| compound | symmetry | method | calculated energy band gap [eV] |
|---|---|---|---|
| RbAuTlSb | Amm2 | r2SCAN+rVV10 | 0.00 |
| RbGaH2AsO4F3 | C2/c | HSE | 6.60 |